At the LAK level, PtCoO2 (space group R-3m) (-2.25% biaxial strain in the (0001) plane) (remark: doubtful) shows a density of electronic states g(E) within roughly 0.2 eV on either side of the Fermi level of 0.131 states/eV per atom.

According to PBEsol, BaZnF₄ (barium zinc fluoride) (space group Cmc2₁, orthorhombic) (uniaxially strained by +1% along [100]) has a strain energy of 0.338 meV/atom and a tension-positive uniaxial stress of 0.761 GPa.